{"formula": "Pd2LaSb2(103)", "sg": "P4/nmm, No. 129", "xc": "r2SCAN", "work function [eV]": 4.13}
{"formula": "PbTm2Te(100)", "sg": "I41/amd, No. 141", "xc": "r²SCAN+rVV10", "work function [eV]": 3.93}